Relaxed structures from a DFT study of Ti on Si's site at the C core of the Lomer edge dislocation in SiC (F-43m)

They can include metastable forms and reference structures, such as a clean host or a free molecule. Learned potentials proposed many of the starting structures, and made any amorphous part.

The defect in the dipole's cell (C280Si279Ti), relaxed in r2SCAN:
560
Lattice="15.3561 -15.482 -1.5404 15.3562 15.482 1.5401 0 0 12.3218" pbc="T T T"
Si 15.315 -13.821 0.001
C 13.919 -12.653 0.001
C 16.97 -12.725 0
Si 15.75 -9.397 0
Si 18.829 -9.443 0
Si 12.742 -9.318 0.001
Si 9.737 -9.199 0.012
C 20.433 -8.354 0
C 14.28 -8.263 0.001
C 17.316 -8.304 0
C 8.187 -8.197 0.002
C 11.279 -8.198 0.009
Si 6.649 -5.162 0
Si 9.726 -5.162 0
Si 12.736 -5.071 0
Si 15.732 -4.989 0
Si 18.821 -4.949 0
Si 21.966 -4.881 0
Si 25.121 -4.881 0
C 8.187 -4.177 0
C 5.178 -4.059 0
C 11.197 -4.059 0
C 14.165 -3.905 0
C 17.216 -3.86 0
C 20.339 -3.792 0
C 26.748 -3.792 0
C 23.544 -3.694 0
Si 7.038 -1.039 0
Si 9.337 -1.039 0
Si 4.177 -0.677 0
Si 12.198 -0.677 0
Si 1.125 -0.583 0
Si 15.25 -0.583 0
Si 18.354 -0.516 0
Si 28.733 -0.516 0
Si 21.55 -0.361 0
Si 25.538 -0.361 0
C 15.067 -14.907 1.541
Si 14.074 -11.564 1.541
Si 17.123 -11.632 1.54
C 18.76 -10.561 1.54
C 15.665 -10.49 1.54
C 12.678 -10.374 1.541
Si 8.187 -7.18 1.542
Si 11.278 -7.179 1.545
Si 14.289 -7.194 1.541
Si 17.326 -7.193 1.54
Si 20.435 -7.205 1.54
Si 23.544 -7.209 1.54
C 6.64 -6.174 1.541
C 9.735 -6.174 1.541
C 12.782 -6.113 1.543
C 15.789 -6.081 1.541
C 18.868 -6.076 1.54
C 21.989 -6.037 1.54
Si 8.187 -3.174 1.54
Si 5.25 -3.016 1.54
Si 11.125 -3.016 1.54
Si 14.041 -2.821 1.54
Si 17.096 -2.759 1.54
Si 20.256 -2.667 1.539
Si 26.832 -2.668 1.539
Si 23.544 -2.539 1.54
C 6.771 -2.048 1.54
C 9.604 -2.048 1.54
C 3.929 -1.758 1.54
C 12.446 -1.758 1.54
C 15.465 -1.67 1.54
C 18.559 -1.612 1.54
C 28.528 -1.612 1.54
C 21.771 -1.481 1.539
C 25.316 -1.481 1.539
Si 6.234 1.435 1.54
Si 10.14 1.435 1.54
Si 3.048 1.597 1.541
Si 13.327 1.597 1.54
Si 16.416 1.661 1.541
Si 19.435 1.756 1.542
Si 27.652 1.757 1.542
C 8.187 2.408 1.54
C 4.78 2.655 1.54
C 11.595 2.655 1.54
C 14.761 2.757 1.54
C 17.812 2.829 1.541
C 20.697 3.047 1.543
C 26.39 3.047 1.543
Si 6.622 5.944 1.54
Si 9.752 5.944 1.54
Si 12.902 6.039 1.54
Si 15.981 6.085 1.54
Si 18.989 6.164 1.541
C 8.187 7.109 1.54
C 11.298 7.128 1.54
C 14.415 7.177 1.541
C 17.451 7.219 1.541
C 20.452 7.284 1.549
Si 18.995 10.411 1.54
Si 12.911 10.532 1.54
Si 15.999 10.493 1.54
C 14.515 11.622 1.54
C 17.565 11.577 1.54
Si 22.248 2.075 1.56
Si 24.839 2.075 1.56
Si 21.994 6.283 1.553
C 23.544 3.285 1.662
Si 15.313 -13.821 3.081
C 13.915 -12.653 3.081
C 16.968 -12.725 3.081
Si 15.748 -9.397 3.081
Si 18.828 -9.443 3.081
Si 12.738 -9.318 3.081
Si 9.733 -9.198 3.086
C 20.432 -8.354 3.08
C 14.278 -8.264 3.081
C 17.314 -8.305 3.08
C 8.187 -8.191 3.083
C 11.275 -8.201 3.083
Si 6.649 -5.159 3.081
Si 9.726 -5.159 3.081
Si 12.737 -5.068 3.081
Si 15.732 -4.988 3.081
Si 18.821 -4.95 3.08
Si 21.966 -4.881 3.08
Si 25.121 -4.881 3.08
C 8.187 -4.175 3.081
C 5.177 -4.057 3.081
C 11.198 -4.057 3.081
C 14.167 -3.903 3.081
C 17.216 -3.86 3.081
C 20.339 -3.792 3.08
C 26.748 -3.793 3.08
C 23.544 -3.695 3.08
Si 7.038 -1.039 3.08
Si 9.337 -1.039 3.08
Si 4.177 -0.677 3.081
Si 12.198 -0.677 3.08
Si 1.125 -0.583 3.081
Si 15.25 -0.583 3.081
Si 18.354 -0.517 3.081
Si 28.733 -0.517 3.081
Si 21.548 -0.376 3.086
Si 25.54 -0.376 3.086
C 5.897 0.377 3.081
C 10.478 0.377 3.08
C 2.798 0.515 3.081
C 13.576 0.515 3.081
C 16.664 0.575 3.081
C 19.76 0.67 3.082
C 27.327 0.67 3.082
C 22.725 1.047 3.094
C 24.362 1.047 3.094
Si 8.187 3.576 3.081
Si 4.907 3.76 3.081
Si 11.468 3.76 3.081
Si 14.608 3.85 3.081
Si 17.657 3.918 3.081
Si 20.609 4.101 3.084
Si 26.478 4.101 3.084
Si 23.544 4.301 3.125
C 6.596 4.782 3.081
C 9.778 4.782 3.081
C 12.971 4.92 3.081
C 16.066 4.992 3.081
C 19.053 5.108 3.081
C 22.009 5.276 3.091
C 25.078 5.276 3.091
Si 11.296 8.277 3.081
Si 14.405 8.289 3.081
Si 17.442 8.287 3.081
Si 20.453 8.303 3.085
C 9.743 9.445 3.081
C 12.863 9.406 3.081
C 15.941 9.4 3.081
C 18.949 9.369 3.083
Si 14.635 12.723 3.081
Si 17.689 12.661 3.08
C 16.266 13.812 3.08
C 15.066 -14.906 4.621
Si 14.073 -11.564 4.621
Si 17.123 -11.632 4.621
C 18.76 -10.561 4.621
C 15.664 -10.49 4.621
C 12.677 -10.374 4.621
Si 8.187 -7.177 4.621
Si 11.276 -7.18 4.621
Si 14.288 -7.195 4.621
Si 17.325 -7.193 4.621
Si 20.435 -7.205 4.621
Si 23.544 -7.209 4.621
C 6.639 -6.173 4.621
C 9.735 -6.173 4.621
C 12.781 -6.114 4.621
C 15.789 -6.082 4.621
C 18.867 -6.076 4.62
C 21.988 -6.037 4.62
Si 8.187 -3.173 4.621
Si 5.25 -3.015 4.621
Si 11.125 -3.015 4.621
Si 14.042 -2.82 4.621
Si 17.096 -2.759 4.621
Si 20.254 -2.672 4.622
Si 26.833 -2.672 4.622
Si 23.544 -2.543 4.622
C 6.771 -2.047 4.621
C 9.604 -2.047 4.621
C 3.929 -1.758 4.621
C 12.446 -1.757 4.621
C 15.465 -1.669 4.621
C 18.559 -1.613 4.621
C 28.528 -1.614 4.621
C 21.769 -1.49 4.623
C 25.319 -1.49 4.623
Si 6.234 1.435 4.621
Si 10.141 1.435 4.621
Si 3.047 1.597 4.621
Si 13.328 1.597 4.621
Si 16.418 1.661 4.621
Si 19.439 1.756 4.621
Si 27.648 1.757 4.621
Si 22.256 2.081 4.626
Si 24.831 2.081 4.626
C 8.187 2.408 4.621
C 4.779 2.655 4.621
C 11.595 2.655 4.621
C 14.763 2.757 4.621
C 17.816 2.829 4.621
C 20.703 3.046 4.621
C 26.385 3.046 4.621
C 23.544 3.319 4.642
Si 6.622 5.944 4.621
Si 9.753 5.944 4.621
Si 12.903 6.038 4.621
Si 15.983 6.085 4.621
Si 18.993 6.164 4.621
Si 21.998 6.284 4.626
C 8.187 7.109 4.621
C 11.299 7.128 4.621
C 14.417 7.177 4.621
C 17.453 7.218 4.621
C 20.456 7.281 4.623
Si 18.994 10.414 4.622
Si 12.911 10.532 4.62
Si 15.998 10.494 4.621
C 14.515 11.622 4.621
C 17.564 11.579 4.621
Si 15.313 -13.821 6.161
C 13.915 -12.653 6.161
C 16.968 -12.725 6.161
Si 15.748 -9.397 6.161
Si 18.828 -9.443 6.161
Si 12.738 -9.318 6.16
Si 9.733 -9.198 6.156
C 20.432 -8.354 6.161
C 14.278 -8.264 6.161
C 17.314 -8.305 6.161
C 8.187 -8.191 6.159
C 11.275 -8.201 6.158
Si 6.649 -5.159 6.161
Si 9.726 -5.159 6.161
Si 12.737 -5.068 6.16
Si 15.732 -4.988 6.161
Si 18.82 -4.951 6.161
Si 21.965 -4.883 6.161
Si 25.122 -4.883 6.161
C 8.187 -4.175 6.161
C 5.177 -4.057 6.161
C 11.198 -4.057 6.161
C 14.166 -3.904 6.161
C 17.215 -3.861 6.161
C 20.338 -3.796 6.161
C 26.75 -3.796 6.161
C 23.544 -3.698 6.161
Si 7.038 -1.039 6.162
Si 9.337 -1.039 6.161
Si 4.176 -0.677 6.161
Si 12.198 -0.677 6.161
Si 1.124 -0.583 6.161
Si 15.251 -0.583 6.161
Si 18.355 -0.517 6.161
Si 28.732 -0.517 6.161
Si 21.549 -0.371 6.161
Si 25.538 -0.371 6.161
C 5.896 0.377 6.161
C 10.478 0.377 6.161
C 2.798 0.515 6.161
C 13.577 0.515 6.161
C 16.665 0.576 6.161
C 19.761 0.67 6.161
C 27.326 0.671 6.161
C 22.725 1.06 6.161
C 24.363 1.06 6.161
Si 8.187 3.576 6.161
Si 4.907 3.761 6.161
Si 11.468 3.76 6.161
Si 14.608 3.85 6.161
Si 17.658 3.917 6.161
Si 20.611 4.1 6.161
Si 26.477 4.1 6.161
Si 23.544 4.293 6.161
C 6.596 4.782 6.161
C 9.779 4.782 6.161
C 12.971 4.92 6.161
C 16.067 4.992 6.161
C 19.054 5.108 6.161
C 22.012 5.274 6.161
C 25.075 5.274 6.161
Si 11.296 8.277 6.161
Si 14.406 8.288 6.161
Si 17.443 8.287 6.161
Si 20.455 8.302 6.161
C 9.743 9.444 6.161
C 12.864 9.405 6.161
C 15.942 9.4 6.161
C 18.95 9.368 6.161
Si 14.635 12.723 6.161
Si 17.689 12.662 6.161
C 16.266 13.813 6.161
C 15.067 -14.907 7.701
Si 14.074 -11.564 7.701
Si 17.123 -11.632 7.701
C 18.76 -10.561 7.701
C 15.665 -10.489 7.701
C 12.678 -10.374 7.701
Si 8.187 -7.18 7.699
Si 11.278 -7.179 7.697
Si 14.289 -7.194 7.701
Si 17.326 -7.193 7.701
Si 20.435 -7.205 7.701
Si 23.544 -7.209 7.701
C 6.64 -6.174 7.701
C 9.735 -6.174 7.701
C 12.782 -6.113 7.699
C 15.789 -6.082 7.701
C 18.867 -6.076 7.702
C 21.988 -6.037 7.702
Si 8.187 -3.174 7.702
Si 5.25 -3.016 7.702
Si 11.125 -3.016 7.702
Si 14.041 -2.821 7.701
Si 17.096 -2.76 7.701
Si 20.254 -2.672 7.7
Si 26.833 -2.672 7.7
Si 23.544 -2.543 7.7
C 6.771 -2.048 7.702
C 9.604 -2.048 7.702
C 3.929 -1.758 7.702
C 12.446 -1.758 7.701
C 15.465 -1.67 7.701
C 18.559 -1.614 7.701
C 28.528 -1.614 7.701
C 21.768 -1.49 7.699
C 25.319 -1.49 7.699
Si 6.234 1.435 7.702
Si 10.141 1.435 7.701
Si 3.047 1.597 7.701
Si 13.328 1.597 7.701
Si 16.418 1.661 7.701
Si 19.439 1.756 7.701
Si 27.648 1.757 7.701
Si 22.256 2.081 7.696
Si 24.831 2.081 7.696
C 8.187 2.408 7.701
C 4.779 2.655 7.701
C 11.595 2.655 7.701
C 14.763 2.757 7.701
C 17.816 2.829 7.701
C 20.703 3.046 7.701
C 26.385 3.046 7.701
C 23.544 3.319 7.679
Si 6.622 5.944 7.701
Si 9.753 5.944 7.701
Si 12.903 6.039 7.701
Si 15.983 6.085 7.701
Si 18.993 6.164 7.701
Si 21.998 6.284 7.696
C 8.187 7.109 7.701
C 11.299 7.128 7.701
C 14.417 7.177 7.701
C 17.453 7.218 7.701
C 20.456 7.281 7.699
Si 18.994 10.414 7.701
Si 12.912 10.531 7.701
Si 15.999 10.493 7.701
C 14.516 11.621 7.701
C 17.565 11.578 7.701
Si 15.315 -13.821 9.241
C 13.919 -12.653 9.241
C 16.97 -12.725 9.241
Si 15.75 -9.397 9.241
Si 18.829 -9.443 9.241
Si 12.742 -9.318 9.241
Si 9.737 -9.199 9.229
C 20.433 -8.354 9.242
C 14.28 -8.263 9.241
C 17.315 -8.305 9.241
C 8.187 -8.197 9.24
C 11.279 -8.198 9.233
Si 6.649 -5.162 9.242
Si 9.726 -5.162 9.242
Si 12.736 -5.071 9.241
Si 15.732 -4.989 9.242
Si 18.821 -4.95 9.242
Si 21.966 -4.881 9.242
Si 25.121 -4.881 9.242
C 8.187 -4.177 9.242
C 5.178 -4.059 9.242
C 11.197 -4.059 9.242
C 14.165 -3.905 9.242
C 17.216 -3.86 9.242
C 20.339 -3.792 9.242
C 26.748 -3.793 9.242
C 23.544 -3.695 9.242
Si 7.038 -1.039 9.242
Si 9.337 -1.039 9.242
Si 4.177 -0.677 9.242
Si 12.198 -0.677 9.242
Si 1.125 -0.583 9.241
Si 15.25 -0.583 9.241
Si 18.354 -0.517 9.241
Si 28.733 -0.517 9.241
Si 21.548 -0.376 9.236
Si 25.54 -0.376 9.236
C 5.896 0.377 9.242
C 10.478 0.377 9.242
C 2.798 0.515 9.242
C 13.576 0.515 9.241
C 16.664 0.575 9.241
C 19.76 0.67 9.24
C 27.327 0.67 9.24
C 22.725 1.047 9.228
C 24.362 1.047 9.228
Si 8.187 3.576 9.242
Si 4.907 3.761 9.242
Si 11.468 3.76 9.242
Si 14.608 3.85 9.241
Si 17.657 3.918 9.241
Si 20.609 4.101 9.238
Si 26.478 4.101 9.238
Si 23.544 4.301 9.197
C 6.596 4.782 9.242
C 9.778 4.782 9.242
C 12.971 4.921 9.242
C 16.066 4.992 9.242
C 19.053 5.108 9.241
C 22.009 5.276 9.231
C 25.078 5.276 9.231
Si 11.296 8.277 9.242
Si 14.405 8.288 9.242
Si 17.442 8.287 9.241
Si 20.453 8.303 9.237
C 9.743 9.445 9.242
C 12.864 9.406 9.242
C 15.942 9.4 9.241
C 18.949 9.369 9.239
Si 14.635 12.722 9.241
Si 17.69 12.661 9.242
C 16.266 13.812 9.242
C 23.544 3.285 10.66
C 15.067 -14.906 10.782
Si 14.087 -11.566 10.782
Si 17.128 -11.632 10.782
C 18.763 -10.561 10.782
C 15.673 -10.489 10.782
C 12.699 -10.376 10.782
Si 8.187 -7.185 10.782
Si 11.275 -7.187 10.782
Si 14.289 -7.195 10.782
Si 17.326 -7.193 10.782
Si 20.435 -7.205 10.782
Si 23.544 -7.209 10.782
C 6.64 -6.178 10.782
C 9.734 -6.178 10.782
C 12.78 -6.117 10.782
C 15.789 -6.082 10.782
C 18.868 -6.076 10.782
C 21.989 -6.037 10.782
Si 8.187 -3.174 10.782
Si 5.25 -3.016 10.782
Si 11.125 -3.016 10.782
Si 14.041 -2.821 10.782
Si 17.096 -2.759 10.782
Si 20.256 -2.667 10.783
Si 26.832 -2.668 10.783
Si 23.544 -2.539 10.782
C 6.771 -2.048 10.782
C 9.604 -2.049 10.782
C 3.929 -1.758 10.782
C 12.446 -1.758 10.782
C 15.465 -1.67 10.782
C 18.559 -1.612 10.782
C 28.528 -1.612 10.782
C 21.771 -1.481 10.783
C 25.316 -1.481 10.783
Si 6.234 1.435 10.782
Si 10.14 1.435 10.782
Si 3.048 1.597 10.782
Si 13.327 1.597 10.782
Si 16.416 1.661 10.781
Si 19.435 1.756 10.78
Si 27.652 1.757 10.78
Si 22.248 2.075 10.762
Si 24.839 2.075 10.762
C 8.187 2.408 10.782
C 4.78 2.655 10.782
C 11.595 2.655 10.782
C 14.761 2.757 10.782
C 17.812 2.829 10.781
C 20.698 3.047 10.779
C 26.39 3.047 10.778
Si 6.622 5.944 10.782
Si 9.752 5.944 10.782
Si 12.902 6.039 10.782
Si 15.981 6.085 10.782
Si 18.989 6.164 10.781
Si 21.994 6.283 10.77
C 8.187 7.109 10.782
C 11.298 7.128 10.782
C 14.415 7.177 10.782
C 17.451 7.219 10.781
C 20.452 7.284 10.773
Si 18.995 10.411 10.782
Si 12.911 10.532 10.782
Si 15.999 10.493 10.782
C 14.516 11.621 10.782
C 17.566 11.577 10.782
C 5.897 0.377 12.322
C 10.478 0.377 12.322
C 2.799 0.515 12.322
C 13.576 0.515 12.322
C 16.664 0.576 12.322
C 19.76 0.673 12.322
C 27.327 0.674 12.322
C 22.724 1.082 12.322
C 24.363 1.082 12.322
Si 8.187 3.576 12.322
Si 4.909 3.761 12.322
Si 11.466 3.76 12.322
Si 14.603 3.849 12.322
Si 17.644 3.916 12.322
Si 20.584 4.095 12.322
Si 26.503 4.095 12.322
Ti 23.544 4.262 12.321
C 6.597 4.782 12.322
C 9.778 4.782 12.322
C 12.968 4.921 12.322
C 16.058 4.992 12.322
C 19.032 5.106 12.322
C 21.92 5.322 12.322
C 25.167 5.322 12.322
Si 11.296 8.277 12.322
Si 14.405 8.289 12.322
Si 17.442 8.287 12.322
Si 20.456 8.295 12.322
C 9.743 9.445 12.322
C 12.863 9.406 12.322
C 15.942 9.4 12.322
C 18.951 9.365 12.322
Si 14.635 12.723 12.322
Si 17.69 12.661 12.322
C 16.266 13.812 12.322
